First-principles data

Ta4Pt in I4/m
functional: r²SCAN+D3(BJ)+SOC
mean atomic volume: 17 Å³ per atom

tetragonal ordered CdSe$_{0.5}$Te$_{0.5}$ in P4/nmm
functional: r²SCAN
mean atomic volume: 26 Å³ per atom